## LaLu3Co4Si4 in I4mm
r2SCAN results
volume: 17 Å³/atom